DFT (LDA) run on ZrSc2O(100) surface (Cmmm), 9.5 Å film finished: work function Φ = 3.66 eV
rev-vdW-DF2 run on Pt2TaMg (P4/mmm) finished: calculated band gap Eg = 0.00 eV
SOGGA run on Mg5TiIr6, (001) film, about 13 Å thick ({110} on the underlying cubic axes), with Zn for the outermost Mg finished: work function Φ = 4.41 eV
r2SCAN+D3(BJ) run on Au4Ag3Sn2 (C2/m), (110) surface, 7.7 Å film finished: calculated band gap Eg = 0.00 eV
DFT-r2SCAN run on Ta2CN (Cmc21), B substituting for N, 1 in 8 finished: unit cell dimension a = 5.737 Å, length of lattice vector b = 6.007 Å, lattice parameter c = 5.211 Å, mean distance between the dopant and its 6 nearest neighbours = 2.274 Å, relative change in mean atomic volume = 1.169 %
DFT-PBEsol run on Sr5Sb4O15 (P-3m1) finished: heat of formation = -2.19 eV/atom
DD-r2SCANH run on AlAgGeO4 (I-4), lead-for-aluminum substitution, 1 in 5 (remark: doubtful) finished: calculated width of the largest electronic gap close to EF = 2.472 eV
HISS+SOC run on RuPS(100) surface (P2_1/c), 10.7 Å film finished: IP = 5.83 eV
DFT-PBEsol run on In3Zn4Sr2Ge (C222), thallium-for-indium substitution (4-fold site), 1 in 9 finished: substitution energy = 0.31 eV
DFT-r2SCAN run on Na2TiNi2S4 (C2/m) finished: softest optical mode frequency at q = 0 (negative if unstable) = 75.47 cm-1
LAK run on Sc6TeSe (Amm2) (remark: doubtful: it includes the strain energy of another functional's geometry) finished: heat of formation = -0.67 eV/atom
DFT-r2SCAN run on Rh6Mn4InLi (I4/mmm) finished: heat of formation = -0.40 eV/atom